{"compound": "CsRbCl2", "space_group": "R-3m", "method": "r2SCAN meta-GGA", "density [g/cm³]": 3.04, "energy above competing phases [meV/atom]": 6, "cohesive energy [eV/atom]": 3.24}
{"compound": "CoThGe", "space_group": "P4/nmm", "method": "r2SCAN meta-GGA", "density [g/cm³]": 10.06, "cohesive energy [eV/atom]": 5.46, "states at Fermi level [per eV per atom]": 0.393}
{"compound": "PtKRbC2", "space_group": "P-3m1", "method": "r²SCAN+rVV10", "density [g/cm³]": 4.66, "energy above competing phases [meV/atom]": 7, "cohesive energy [eV/atom]": 4.79}
{"compound": "InAgTe2", "space_group": "Pmc21", "method": "r²SCAN+rVV10", "density [g/cm³]": 5.94, "energy above competing phases [meV/atom]": 9, "cohesive energy [eV/atom]": 3.02, "lab value": "InAgTe2 (I-42d): cohesive energy 2.68 eV per atom (mass spectrometry); InAgTe2 (chalcopyrite, I-42d): density 6.12 g/cm³ (X-ray)"}
{"compound": "Cu2CsF7", "space_group": "I4/mmm", "method": "r2SCAN meta-GGA", "density [g/cm³]": 4.60, "energy above competing phases [meV/atom]": 10, "cohesive energy [eV/atom]": 3.44}
{"compound": "Al2CrSe4", "space_group": "P42/mnm", "method": "r2SCAN meta-GGA", "density [g/cm³]": 3.84, "energy above competing phases [meV/atom]": 63, "cohesive energy [eV/atom]": 3.84}
{"compound": "ZnMg2F6", "space_group": "P42/mnm", "method": "GGA-PBE", "density [g/cm³]": 3.61, "energy above competing phases [meV/atom]": 1, "cohesive energy [eV/atom]": 4.34}
{"compound": "YbSrSi2P4", "space_group": "C2", "method": "r²SCAN+rVV10", "density [g/cm³]": 4.20, "cohesive energy [eV/atom]": 4.30}
{"compound": "α-HfSrSe3", "method": "r²SCAN+D3", "density [g/cm³]": 6.58, "energy above competing phases [meV/atom]": 3}
{"compound": "SnNi", "space_group": "P63/mmc", "method": "r2SCAN meta-GGA", "density [g/cm³]": 8.67, "energy above competing phases [meV/atom]": -19, "cohesive energy [eV/atom]": 4.17, "states at Fermi level [per eV per atom]": 0.48}
{"compound": "GaTlCs2F6", "space_group": "R3", "method": "r2SCAN meta-GGA", "density [g/cm³]": 5.35, "energy above competing phases [meV/atom]": 39, "cohesive energy [eV/atom]": 3.93}
{"compound": "Co3Mn5Sb4", "space_group": "R3m", "method": "r2SCAN meta-GGA", "density [g/cm³]": 7.60, "energy above competing phases [meV/atom]": 42, "cohesive energy [eV/atom]": 3.53, "states at Fermi level [per eV per atom]": 0.36}
{"compound": "SnF3", "space_group": "Fm-3m", "method": "r2SCAN meta-GGA", "density [g/cm³]": 3.54, "cohesive energy [eV/atom]": 4.04}
{"compound": "ZnLa2BaO5", "space_group": "I4/mcm", "method": "r2SCAN meta-GGA", "density [g/cm³]": 6.74, "energy above competing phases [meV/atom]": -18, "cohesive energy [eV/atom]": 5.91}
{"compound": "FeMnCa2O5", "space_group": "Pmc21", "method": "r2SCAN meta-GGA", "density [g/cm³]": 4.08, "energy above competing phases [meV/atom]": 10, "cohesive energy [eV/atom]": 5.45}
{"compound": "Ti8O", "space_group": "P-3m1", "method": "GGA-PBE", "density [g/cm³]": 4.68, "energy above competing phases [meV/atom]": 63, "cohesive energy [eV/atom]": 5.62, "states at Fermi level [per eV per atom]": 0.87}
{"compound": "CrV2O6", "space_group": "Pc", "method": "r²SCAN+U", "density [g/cm³]": 4.64}
{"compound": "Zn2Cu5O8", "space_group": "Immm", "method": "r2SCAN meta-GGA", "density [g/cm³]": 5.16, "energy above competing phases [meV/atom]": 95, "cohesive energy [eV/atom]": 3.87, "states at Fermi level [per eV per atom]": 0.29}
{"compound": "BiTl4O2F3", "space_group": "P4/nmm", "method": "DFT-LDA", "density [g/cm³]": 9.35}
{"compound": "MgZrBr3Cl3", "space_group": "P-31m", "method": "GGA-PBE", "density [g/cm³]": 3.02, "energy above competing phases [meV/atom]": 89, "cohesive energy [eV/atom]": 3.60}
{"compound": "Ni2Tl2BrCl5", "space_group": "P4/mmm", "method": "r²SCAN+rVV10", "density [g/cm³]": 5.78, "energy above competing phases [meV/atom]": 44, "cohesive energy [eV/atom]": 3.33}
{"compound": "K4IrO4", "space_group": "C2/m", "method": "r2SCAN meta-GGA", "density [g/cm³]": 4.02, "energy above competing phases [meV/atom]": -93, "cohesive energy [eV/atom]": 3.83}
{"compound": "In6Au4Rb", "space_group": "P-6m2", "method": "GGA-PBE", "density [g/cm³]": 9.56, "energy above competing phases [meV/atom]": -8, "cohesive energy [eV/atom]": 2.71, "states at Fermi level [per eV per atom]": 0.36}
{"compound": "ScLaGe", "space_group": "I4/mmm", "method": "r2SCAN meta-GGA", "density [g/cm³]": 5.45, "energy above competing phases [meV/atom]": -39, "states at Fermi level [per eV per atom]": 0.51}